formula, space group, functional, Ti quadrupolar coupling constant CQ (absolute value) [MHz], highest zero-field quadrupole resonance frequency of the Ti nuclei [MHz], Vzz at the Se nucleus [×10²¹ V/m²], electric field gradient asymmetry η at the selenium nucleus
Ca2Ti2O5Se2, C2/m, r2SCAN, 21.9, 4.69, 62.9, 0.05